First-principles data

| Formula | Space group | Case | Method | Remark | Substitution energy [eV] |
|---|---|---|---|---|---|
| karrooite (magnesium dititanate) | - | tellurium on the magnesium site (Te_Mg), sublattice concentration 1/6 | PBEsol | doubtful | 7.3 |
| cubic Ba₂CaRuO₆ | Fm3̄m | tantalum on the calcium site (Ta_Ca), sublattice concentration 1/4 | PET-OMat-S (machine-learned potential) | not the ground state | -3.0 |
| monoclinic Ti₅VC₃N₃ | Pm | phosphorus on the nitrogen site (P_N) (next to 5 Ti and 1 V), sublattice concentration 1/6 | PBEsol | - | 3.5 |
| Nb₂TiSe₆ | - | chlorine on the selenium site (Cl_Se) (next to 1 Nb and 2 Ti) in a sheet, sublattice concentration 1/18 | PET-MAD-S 1.6 (machine-learned potential) | - | -1.2 |
| KNaCuAs | P21/m | Ag substituting for Cu, 1 in 8 | BEEF-vdW | doubtful: it includes the strain energy of another functional's geometry | 0.0 |
| alpha-tellurium dioxide | - | calcium on the tellurium site (Ca_Te), sublattice concentration 1/8 | r2SCAN | - | -3.8 |
| monoclinic calcium orthovanadate (Ca₃V₂O₈) | C2/m | tantalum on the vanadium site (Ta_V), sublattice concentration 1/8 | PBEsol | doubtful: the cell isn't fully relaxed | -0.5 |
| InGa4As2Sb3 | F222 | Ge substituting for Ga (site 2 of 2), 1 in 12 | rev-vdW-DF2 | doubtful: it includes the strain energy of another functional's geometry | 0.9 |
| cubic calcium pyrotantalate (Ca₂Ta₂O₇) | Fd3̄m | sulfur on the oxygen site (S_O) (next to 2 Ta), sublattice concentration 1/28 | LDA | doubtful: it includes the strain energy of another functional's geometry | 4.9 |
| hexagonal Ta₄ZnGaC₂ | P6̄m2 | cadmium on the gallium site (Cd_Ga), sublattice concentration 1/4 | r2SCAN+rVV10 | - | 0.9 |
| monoclinic Y₂Sc₃In₃N₈ | C2/m | phosphorus on the nitrogen site (P_N) (site 3 of 5), sublattice concentration 1/16 | r2SCAN+D3(BJ) | - | 2.7 |
| monoclinic SrCaPdGa | C2 | indium on the gallium site (In_Ga), sublattice concentration 1/7 | PET-MAD-S 1.6 (machine-learned potential) | - | 0.2 |
| KMo2O2Cl7 | C2/c | S substituting for Cl (site 4 of 4), 1 in 14 | r2SCAN | - | 1.4 |
| Y5Si3 | P63/mcm | Li substituting for Si, 1 in 12 | PET-OMat-S (machine-learned potential) | - | 2.7 |
| RbAuI4O12 | C2 | Mo substituting for I (site 1 of 2), 1 in 8 | PBEsol | - | -4.7 |
| tetragonal ScPdAuCu | I4̄m2 | nickel on the palladium site (Ni_Pd), sublattice concentration 1/8 | optPBE-vdW | doubtful: it includes the strain energy of another functional's geometry | 0.7 |
| La2Sn2O7 | Fd-3m | Hf substituting for Sn, 1 in 8 | PBEsol | - | -5.3 |
| GeSi2 | P-3m1 | Sb substituting for Ge (next to 4 Ge), 1 in 16 | LAK | doubtful: it includes the strain energy of another functional's geometry | 1.2 |
| FeGa4Al | I4/mcm | Cd substituting for Al, 1 in 4 | HSE06 | doubtful | 0.7 |
| orthorhombic YSc₂In₃N₆ | Pmm2 | cadmium on the indium site (Cd_In) (site 1 of 3), sublattice concentration 1/6 | HSE06 | doubtful: it includes the strain energy of another functional's geometry | 2.2 |
| Nb2AlSb3 | P-4m2 | Bi substituting for Sb (8-fold site), 1 in 24 | r2SCAN | - | 1.1 |
| rhombohedral LaSb₅O₁₂ | R3̄m | scandium on the lanthanum site (Sc_La), sublattice concentration 1/4 | optB88-vdW | doubtful: it includes the strain energy of another functional's geometry | 2.4 |
| trigonal TaSnS₂Se₂ | P3̄m1 | bromine on the sulfur site (Br_S), sublattice concentration 1/8 | PET-OMat-S (machine-learned potential) | doubtful: it includes the strain energy of another functional's geometry | 0.2 |
| SnSi5Ge6 | P2 | Sb substituting for Ge (next to 3 Si and 1 Sn), 1 in 12 | LDA+SOC | doubtful: it includes the strain energy of another functional's geometry | 0.9 |